## amorphous SiO₂ with 4.1×10¹⁴ OH/cm², pivalic acid adsorbed, A = 1.45 nm² per cell
transition-state theory on r²SCAN+rVV10 results
remark: not checked against measurements; one patch of a glass that a learned potential made; the slab has a lower form
molecular desorption activation energy from the local Arrhenius slope at 250 °C: 1.22 eV
log₁₀ of the Arrhenius prefactor for desorption of the intact molecule, in s⁻¹, at 250 °C: 18.7
150 °C rate constant for desorption as the intact molecule, as log10(k/s⁻¹): 4.1
250 °C rate constant for desorption as the intact molecule, as log10(k/s⁻¹): 6.9
350 °C rate constant for desorption as the intact molecule, as log10(k/s⁻¹): 8.8
450 °C rate constant for desorption as the intact molecule, as log10(k/s⁻¹): 10.1

## clean (0001) facet of Ru, (cyclopentadienyl)trimethoxohafnium adsorbed, A = 1.01 nm² per cell
transition-state theory on optB88-vdW//r²SCAN+rVV10 results
remark: not checked against measurements
molecular desorption activation energy from the local Arrhenius slope at 250 °C: 2.40 eV
150 °C rate constant for desorption as the intact molecule, as log10(k/s⁻¹): -5.7
250 °C rate constant for desorption as the intact molecule, as log10(k/s⁻¹): -0.2
350 °C rate constant for desorption as the intact molecule, as log10(k/s⁻¹): 3.5
450 °C rate constant for desorption as the intact molecule, as log10(k/s⁻¹): 6.1

## amorphous Al₂O₃ with 7.2×10¹⁴ OH/cm², trimethylindium adsorbed, A = 1.11 nm² per cell
transition-state theory on rev-vdW-DF2//r²SCAN+rVV10 results
remark: not checked against measurements; includes a surface proton's move; one patch of a glass that a learned potential made; the slab has a lower form
molecular desorption activation energy from the local Arrhenius slope at 250 °C: 0.91 eV
150 °C rate constant for desorption as the intact molecule, as log10(k/s⁻¹): 7.2
250 °C rate constant for desorption as the intact molecule, as log10(k/s⁻¹): 9.3
350 °C rate constant for desorption as the intact molecule, as log10(k/s⁻¹): 10.7
450 °C rate constant for desorption as the intact molecule, as log10(k/s⁻¹): 11.6

## bare W(110), HfCl4 adsorbed on a full inhibitor layer of trimethoxy(propyl)silane (bound by Si(nPr)(OMe)3 → SiC5H13O2* + CH2O* + ½ H2; 2.0 per nm²), less one molecule per cell,, 1.48 nm² cell
transition-state theory on r²SCAN+rVV10 results
remark: not checked against measurements; the reference layer relaxed to a lower form; with estimated vibrations
molecular desorption activation energy from the local Arrhenius slope at 250 °C: 2.63 eV
log₁₀ of the Arrhenius prefactor for desorption of the intact molecule, in s⁻¹, at 250 °C: 18.3
150 °C rate constant for desorption as the intact molecule, as log10(k/s⁻¹): -13.0
250 °C rate constant for desorption as the intact molecule, as log10(k/s⁻¹): -7.0
350 °C rate constant for desorption as the intact molecule, as log10(k/s⁻¹): -3.0

## amorphous Si₃N₄ surface with 4.3 NH₂ nm⁻² and 4.3 NH nm⁻², RuO4 adsorbed on a full inhibitor layer of butylamine (bound by BuNH2 → C4H11N*; 1.7 per nm²), A = 1.16 nm² per cell
transition-state theory on optB88-vdW//r²SCAN+rVV10 results
remark: not checked against measurements; one patch of a glass that a learned potential made; the adsorbed precursor is ionized, so this holds only at about one per cell; the slab has a lower form; with estimated vibrations
molecular desorption activation energy from the local Arrhenius slope at 250 °C: 1.23 eV
150 °C rate constant for desorption as the intact molecule, as log10(k/s⁻¹): 0.8
250 °C rate constant for desorption as the intact molecule, as log10(k/s⁻¹): 3.6
350 °C rate constant for desorption as the intact molecule, as log10(k/s⁻¹): 5.5

## amorphous HfO₂ with 6.7×10¹⁴ OH/cm², tricarbonyl(2,3-dimethylbutadiene)ruthenium adsorbed, A = 1.19 nm² per cell
transition-state theory on HSE06-D3(BJ)//r²SCAN+rVV10 results
remark: not checked against measurements; one patch of a glass that a learned potential made
molecular desorption activation energy from the local Arrhenius slope at 250 °C: 1.20 eV
150 °C rate constant for desorption as the intact molecule, as log10(k/s⁻¹): 4.1
250 °C rate constant for desorption as the intact molecule, as log10(k/s⁻¹): 6.8
350 °C rate constant for desorption as the intact molecule, as log10(k/s⁻¹): 8.6
450 °C rate constant for desorption as the intact molecule, as log10(k/s⁻¹): 9.9

## clean (110) facet of Mo, MoO2Br2 adsorbed on a full inhibitor layer of acetic acid (bound by AcOH → C2H3O* + O* + ½ H2; 3.9 per nm²), less one molecule per cell,, A = 1.54 nm² per cell
transition-state theory on optB88-vdW//r²SCAN+rVV10 results
remark: not checked against measurements; with estimated vibrations
molecular desorption activation energy from the local Arrhenius slope at 400 °C: 2.68 eV
250 °C rate constant for desorption as the intact molecule, as log10(k/s⁻¹): -7.6
400 °C rate constant for desorption as the intact molecule, as log10(k/s⁻¹): -1.9
550 °C rate constant for desorption as the intact molecule, as log10(k/s⁻¹): 1.8

## clean TiN(100), bis(ethylcyclopentadienyl)ruthenium adsorbed on a full inhibitor layer of hexamethyldisilazane (bound by SiMe3(NHSiMe3) → Si2C6H18N* + ½ H2; 1.7 per nm²), less one molecule per cell,, A = 1.78 nm² per cell
transition-state theory on r²SCAN+rVV10 results
remark: not checked against measurements; with estimated vibrations
molecular desorption activation energy from the local Arrhenius slope at 250 °C: 1.22 eV
log₁₀ of the Arrhenius prefactor for desorption of the intact molecule, in s⁻¹, at 250 °C: 18.2
150 °C rate constant for desorption as the intact molecule, as log10(k/s⁻¹): 3.7
250 °C rate constant for desorption as the intact molecule, as log10(k/s⁻¹): 6.5
350 °C rate constant for desorption as the intact molecule, as log10(k/s⁻¹): 8.4